{"compound": "AsSeU", "space_group": "P4/nmm", "method": "mBEEF", "near-Fermi-level density of states (DOS, window half-width ≈ 0.2 eV) [states/eV per atom]": 0.801, "spin polarisation of the electronic states near the Fermi level [%]": 84.03, "maximum atom-resolved spin moment [μB]": 2.539, "expt.": "ordered moment 1.36 μB (for U, neutron diffraction)"}
{"compound": "ordered Cd0.5Hg0.25Zn0.25Se", "space_group": "Amm2", "method": "Stillinger-Weber (force field)", "V/N [Å³/atom]": 26}
{"compound": "BaMn2Pb2", "space_group": "I4/mmm", "system": "in the unit cell of BaMn2Sn2", "method": "PBEsol+DMFT", "largest paramagnetic-state d-shell local moment at long times [μB]": 3.571, "largest instantaneous d-shell magnetic moment [μB]": 3.694}
{"compound": "AlGaMgS3Se", "space_group": "Cc", "method": "HSE06", "mass density [g/cm^3]": 3.048, "⟨dNN⟩ [Å]": 2.288, "cell parameter a [Å]": 10.56, "length of lattice vector b [Å]": 7.893, "unit cell dimension c [Å]": 7.744, "lattice angle β of the conventional cell [deg]": 90.91}
{"compound": "Co2Si2Y", "space_group": "I4/mmm", "system": "under 20 GPa", "method": "PBEsol", "V/N [Å³/atom]": 13}
{"compound": "CuGePS", "space_group": "R3m", "method": "PET-OMAD-S (machine-learned potential)", "elastic stiffness coefficient c44 [GPa]": 34.22, "Voigt-Reuss-Hill Poisson ratio ν_VRH": 0.311, "longitudinal wave velocity of the polycrystalline aggregate [km/s]": 5.456, "polycrystalline shear wave velocity [km/s]": 2.858, "Debye temperature from elastic wave velocities [K]": 360.2}
{"compound": "AsRuSe", "space_group": "P2_1", "system": "+3% biaxial strain parallel to (001), zero out-of-plane strain", "method": "PET-OMAD-S (machine-learned potential)", "total energy per atom referenced to zero strain [meV atom⁻¹]": 32.23, "mean in-plane stress σ∥ (positive = tensile) [GPa]": 9.179}
{"compound": "Y4PSe2O", "space_group": "P2/m", "method": "r2SCAN", "formation energy per atom [eV per atom]": -2.2}